Calculated properties

When the (010) face of Ga5AsSb4 [Cm, no. 8] (8.5 Å film) is calculated with PBEsol, the electron affinity χ is 4.01 eV.

We ran rev-vdW-DF2 on Sc2Ge2S5 [P-3m1, no. 164] and found that its cell volume per atom is 20.7 Å³/atom.

We ran PBEsol on a chlorine-on-oxygen substitution (next to 2 Al and 2 In) in InAlO3 [R32, no. 155] (1 in 24) and found that its cell parameter a is 5.262 Å, its c is 13.79 Å, its avg. dopant–NN distance (4 neighbors) is 2.356 Å and its volume change per atom is 4.136 %.

When the (100) face of Li2PbGeS4 [I-42m, no. 121] (16.2 Å film) is calculated with HSE06@PBE, the ionization energy is 6.78 eV.